## GaAl$_2$As$_3$ (gallium aluminum arsenide) (P3m1), neutral antisite As on the Ga sublattice, 24-atom cell, from the pure elements
GGA-PBEsol results
energy of formation: 1.95 eV